Calculated properties

PBE0-D3(BJ)//ωB97X-D3(BJ) predicts that the gas-phase dissociative electron attachment e⁻ + Ge(OH)(OiPr) → Ge(OH)⁻ + OiPr (remark: not checked against measurements) has a thermochemical threshold at 0 K of 3.22 eV. transition-state theory on r2SCAN-D4//PBE0-D3(BJ) predicts that the gas-phase reaction WF6 + NH3 → WF5(NH2) + HF (remark: not checked against measurements; the barrier from the reactants' complex may be much higher) has a log10(k′/s⁻¹), with k′ the pseudo-first-order rate constant at 100 Pa co-reactant and 200 °C of -6.7, a log10(k′/s⁻¹), with k′ the pseudo-first-order rate constant at 100 Pa co-reactant and 300 °C of -5.0 and a log10(k′/s⁻¹), with k′ the pseudo-first-order rate constant at 100 Pa co-reactant and 400 °C of -3.8.